DFT results

ωB97X-D3(BJ) run on gaseous CrMe⁺, quintet, cation of: methylchromium finished: internuclear separation R(Cr–C) = 2.002 Å